{"formula": "CCH2CHC on O-precovered Ir(211) (3.7 O/nm²)", "case": "slab area 1.09 × 10⁻¹⁴ cm² per cell", "xc": "RPBE//rev-vdW-DF2", "remark": "the same calculation in rev-vdW-DF2 missed its lab check on clean surfaces", "ΔE_f [CH4(g)/H2(g) reference] [eV]": 5.54, "shift in adsorption energy vs. the clean surface (positive if weaker) [eV]": 0.91}
{"formula": "cubic TiN", "sg": "Fm-3m", "case": "compressed along the [111] axis, cell otherwise free to relax", "xc": "DFT (r2SCAN)", "remark": "not checked against measurements", "ideal compressive strength σ_c (first local maximum in true stress) [GPa]": 72.8, "compressive strain (L_0 − L)/L_0 at the stress peak [%]": 19.3, "ratio of theoretical strength to Young's modulus (σ_th/E)": 0.159}
{"formula": "perovskite-structured CaHfO3", "case": "(001) thin film, +1% in-plane biaxial strain, P21/m, pseudocubic setting with a ≤ b, single domain, clamped cell, 0 K", "xc": "r2SCAN+rVV10 with PBEsol's Born charges and ε∞", "remark": "not checked against measurements", "orientationally averaged static dielectric constant": 30.6, "zero-frequency dielectric constant for E ⊥ film plane": 22.4, "static dielectric constant along a": 26.8, "static relative permittivity along the b axis": 42.6, "zero-frequency relative permittivity for E ∥ c": 22.4}
{"formula": "gaseous Sn(acac)2", "case": "name: bis(acetylacetonato)tin", "xc": "binary-encounter-Bethe (BEB) theory on Hartree-Fock orbitals with an ωB97M-V threshold", "remark": "not checked against measurements", "total electron impact ionisation cross-section at 70 eV [Å²]": 30.5, "total electron impact ionisation cross-section at 100 eV [Å²]": 30.3, "total electron impact ionisation cross-section at 200 eV [Å²]": 24.7, "total electron impact ionisation cross-section at 500 eV [Å²]": 14.8, "total electron impact ionisation cross-section at 1000 eV [Å²]": 9.03}
{"formula": "methyl-terminated amorphous SiO2 with residual OH (2.8 Si-CH3 and 1.4 OH per nm²), a model of SiOCH", "case": "reaction Ru(tmm)(CO)3 → Ru(tmm)(CO)2* + CO (Ru(tmm)(CO)3 = tricarbonyl(trimethylenemethane)ruthenium) at a full inhibitor layer of butyltrihydroxysilane (bound by Si(nBu)(OH)3 → SiC4H11O3* + H*; 2.8 per nm²), 1.45 nm² of surface per supercell", "xc": "r2SCAN+rVV10", "remark": "not checked against measurements; a surface atom is drawn up, over an unknown barrier; one patch of a glass that a learned potential made; the slab may have a lower form", "ΔE, separated reactants → adsorbed products [eV]": 1.33, "ΔE, separated reactants → separated products [eV]": 1.33}
{"formula": "bare GaN(10-10)", "case": "N atom (in C4H12NSi; bonded to 2 C and Si, and to Ga of the surface) of reacted SiMe3(NMe2) (split into C4H12NSi (on Ga and N) and CH3 (on Ga)), coverage 1.01 per nm²", "xc": "r2SCAN ΔSCF on r2SCAN+rVV10 geometries", "remark": "its lab check passed, but had no case like this; other products may be lower", "N 1s XPS binding energy referred to the vacuum level of the surface before adsorption and calibrated to a single measured peak [eV]": 404.84, "N 1s relative binding energy (substrate line set to zero) [eV]": 3.05, "N 1s initial-state shift vs. the substrate line [eV]": 1.99, "N 1s XPS shift due to final-state effects, measured from the substrate's own peak [eV]": 1.06}
{"formula": "F diffusion toward the bulk at the Si-terminated Mo3Si(110) surface", "case": "1.5 F atoms/nm², from the lowest-energy site within 2.15 Å below the surface to the lowest-energy site at a depth of 2.15–4.3 Å", "xc": "RPBE on rescaled rev-vdW-DF2 geometries", "remark": "not checked against measurements", "overall energy barrier without zero-point correction [eV]": 0.54}
{"formula": "reaction Ru(chd)(CO)3* → Ru(chd)(CO)2* + CO* on Ru(0001) precovered with 10.1 H per nm²", "case": "1.59 nm² cell, chd: 1,3-cyclohexadiene", "xc": "optB88-vdW//rev-vdW-DF2", "remark": "the same calculation in rev-vdW-DF2 missed its lab check on clean surfaces' barriers; the search may have missed a lower arrangement of the layer; no saddle was found on the path; the top lies below the separated reactants or products", "barrier along the proposed path, relative to the adsorbed reactant [eV]": -0.05, "peak energy of the proposed reaction pathway with respect to the gaseous reactant [eV]": -2.91, "shift in the gas-referenced energy maximum of the proposed path relative to the clean surface [eV]": 0.43}
{"formula": "an SnS-type monolayer of GeS", "case": "at -4% biaxial strain, in a form with no polar shift, on the polar form's lattice", "xc": "DFT (r2SCAN)", "remark": "not checked against measurements; the gap closes away from the polar form, so it's sensitive to the k-mesh", "ΔE vs. the polar structure [meV per 4-atom cell]": 804.61}
{"formula": "a-In–Ga–Zn–O with cation ratio In:Ga:Zn = 1:1:2", "case": "O atom (neighbours Ga at 1.78 Å (which has 3 O), Zn at 1.96 Å (4 O), Zn at 2.02 Å (4 O); 3.41 Å from the defect) at an O vacancy (charge +2; the missing O was bonded to 1 In, 1 Ga and 2 Zn; nearest metals Zn at 2.4 Å, In at 2.5 Å, Zn at 2.7 Å, Zn at 2.9 Å and Ga at 3.0 Å), broadened by 1 eV, energy scale aligned to the experimental peak of ZnO", "xc": "r2SCAN with a full core hole", "remark": "such values missed their lab check; a learned potential made the glass; includes a lasting rearrangement of the glass", "O K-edge XANES onset energy at σ = 0.25 Mb [eV]": 531.18, "intensity-weighted mean energy of the O K-edge absorption (528–548 eV) [eV]": 538.42, "position of the 1st of 3 absorption peaks at the O K edge [eV]": 533.0, "photon energy of O K-edge absorption peak 2 of 3 [eV]": 536.7, "E_peak (O K-edge absorption, peak 3 of 3) [eV]": 538.9}
{"formula": "Si(100)(2×1)-Br, one Br atop each dimer atom", "case": "etch step (*Si)2(*SiBr)SiBr + Br2(g) → (*Si)2SiBr2 + *SiBr2 (Br2 breaking the Si-Si dimer bond), periodic surface cell, 1.18 nm² in area", "xc": "HSE06-D3(BJ)//r2SCAN+rVV10 with a ωB97M-V cluster correction", "remark": "not checked against measurements", "ΔE_ads before reaction (negative if bound) [eV]": -0.22}
{"formula": "an isolated pair of neutral Sr and La atoms", "case": "lowest electronic state found, relative to the separate atoms", "xc": "scalar-relativistic CCSD(T)", "remark": "not checked against measurements", "pair interaction energy at an interatomic distance of 1 Å [eV]": 273.5, "pair interaction energy at an interatomic distance of 1.1 Å [eV]": 189.0, "pair interaction energy at an interatomic distance of 1.2 Å [eV]": 131.6, "pair interaction energy at an interatomic distance of 1.3 Å [eV]": 92.37, "pair interaction energy at an interatomic distance of 1.4 Å [eV]": 64.97, "pair interaction energy at an interatomic distance of 1.5 Å [eV]": 46.04}
{"formula": "monolayer of InSe atop a polar Ga2Te3 monolayer isostructural with α-In2Se3", "case": "1×1 stacked on 1×1, lattice mismatch accommodated by straining the polar layer, polarized away from InSe with its sixfold-coordinated side in contact", "xc": "HSE06-D3(BJ) on r2SCAN+rVV10 geometries", "remark": "not checked against measurements", "ΔV (vacuum above minus vacuum below) [V]": -0.957}
{"formula": "one Sc atom on a free-standing trigonal-prismatic (1H) NbS2 monolayer lacking one S atom in the upper face and the S atom directly beneath it", "xc": "rev-vdW-DF2", "remark": "the same calculation in r2SCAN+rVV10 missed its lab check", "transition-state energy relative to the isolated atom, for passage through the sheet [eV]": -4.32, "saddle-point energy for Sc permeation through the sheet, relative to bulk Sc [eV]": -0.20, "E_TS for penetration vs. adatom on the pristine sheet [eV]": 2.57}
{"formula": "3-atom Au cluster on bare NiSi(010), in the setting Pnma, whose b is the shortest axis", "case": "most stable structure found, including reactions with the surface", "xc": "r2SCAN+rVV10", "remark": "this method missed its lab check; may include a change of the surface itself; it reacts with the surface, and a lower structure may well be missing; the thin slab distorts; the surface is metastable, as it has a lower form", "energy released per atom when isolated adatoms aggregate into the cluster (positive if exothermic) [eV]": 0.01, "formation energy per atom with respect to bulk metal [eV]": -0.27, "cluster binding energy per atom with respect to atoms in vacuum (> 0 if bound) [eV]": 4.09}
{"formula": "reaction Rh(acac)(cod)* → Rh(acac)* + cod* on Rh(211)", "case": "acac: acetylacetonate, cod: 1,5-cyclooctadiene", "xc": "r2SCAN+rVV10//rev-vdW-DF2", "remark": "the same calculation in rev-vdW-DF2 missed its lab check; only an estimate, as no saddle converged; the slab's lower magnetic state isn't used", "forward barrier E_a,fwd, referenced to the adsorbed reactant [eV]": 1.32, "saddle-point energy with respect to the gaseous reactant [eV]": -2.30}
{"formula": "gas-phase reaction e + IrH(CO)3 → Ir(CO)3 + H⁺ + 2e", "xc": "PBE0-D3(BJ)//ωB97X-D3(BJ)", "remark": "not checked against measurements", "E_th (thermochemical, 0 K) [eV]": 16.88}
{"formula": "clean Si-Co-Si trilayer-terminated CoSi2(111)", "case": "Si atom (in C6H18N3Si; bonded to 3 N, and to Co of the surface) of reacted SiH(NMe2)3 (split into C6H18N3Si (on Co and Si) and H (on Co)), coverage 0.91 × 10¹⁴ cm⁻²", "xc": "r2SCAN on r2SCAN+rVV10 geometries", "remark": "other products may be lower", "ground-state q_Bader(Si) [e]": 2.13, "Bader charge of Si with the core hole (hole charge included) [e]": 1.61, "Bader electrons gained by the adsorbate upon core-hole creation (overestimates the charge transfer)": 0.99}
{"formula": "bare Co(0001) substrate", "case": "ordered monolayer of the sulfonic acid C8H18O3S (R-SO3H → RSO3* + ½ H2, R = octyl), packing density 3.17 molecules/nm², 1 per supercell", "xc": "r2SCAN+rVV10 on rev-vdW-DF2 geometries", "remark": "this kind of calculation missed its lab check; such changes were mostly too negative", "ΔΦ [eV]": -0.06}
{"formula": "W", "sg": "Im-3m", "case": "As on W's site at the top of the slip by 1/2[11-1] on (112)", "xc": "PBEsol on r2SCAN geometries", "remark": "not checked against measurements", "segregation energy at the site closest to the fault plane (negative = bound) [eV]": -1.496}
{"formula": "gas-phase dissociative ionization e⁻ + BMe2(OtBu) → BMe2 + OtBu⁺ (rearranged) + 2 e⁻", "xc": "B2GP-PLYP-D3(BJ)//ωB97X-D3(BJ)", "remark": "not checked against measurements", "E_th (thermochemical, 0 K) [eV]": 11.59}
{"formula": "aqueous reaction H3PO4 + H6O9Si3 (SMILES O[Si]1(O)O[Si](O)(O)O[Si](O)(O)O1) → Si(OH)2(OP(O)(OH)2)(OSi(OH)2(OSi(OH)3))", "case": "un-ionized molecules at 1 M in pure water, without explicit solvation", "xc": "ωB97M-V/C-PCM//B3LYP-D4", "remark": "checked against only a few measurements", "reaction free energy at 25 °C [kJ/mol]": 2.2}
{"formula": "scission of the germanium–oxygen bond in Ge(OH)3-OSi(OH)3 (a molecular model for the oxide of SiGe) by HCl in water", "case": "reactants plus 3 explicit H2O, preformed etchant complex conc. 1 M, associative mechanism", "xc": "ωB97M-V/C-PCM//B3LYP-D4", "remark": "this method missed its lab check", "ΔG_RC relative to isolated reactants (T = 25 °C) [kJ/mol]": 12.8, "Gibbs free energy of the first transition state (Ge-Cl bond formation) relative to the separated reactants at 25 °C [kJ/mol]": 12.3, "Gibbs free energy of the first intermediate (adduct) relative to the separated reactants at 25 °C [kJ/mol]": 9.4, "Gibbs free energy of the second transition state (H transfer) relative to the separated reactants at 25 °C [kJ/mol]": 14.2, "relative free energy at 25 °C of the adduct formed as the second intermediate, with the sum of the isolated reactants set to zero [kJ/mol]": 7.7, "ΔG(TS3, Ge–O cleavage) vs. separated reactants at 25 °C [kJ/mol]": 16.8}
{"formula": "the intermediate in the aqueous cleavage of the Ge-H bond of GeH(SiH3)F-H (a cluster model of SiGe) by HF2⁻", "case": "3 further explicit waters, etchant at 1 mol/L, associative path; at this point: adduct", "xc": "ωB97M-V/SMD//B3LYP-D4", "Wiberg bond order (WBO) of the germanium–hydrogen bond to the leaving group": 0.94, "IAO charge on the central Ge atom [e]": 0.70, "leaving H atom charge (IAO) [e]": -0.09}